clean Ni(111), ordered monolayer of the thiol C11H24S (R-SH → RS* + ½ H2, R = undecyl), surface density 3.85 molecules per nm², 1 in each cell by rev-vdW-DF2 (remark: not checked against measurements; uncertain by about 0.2 μB) => adsorption-induced change in the spin magnetic moment of the ferromagnetic slab -0.4 μB per molecule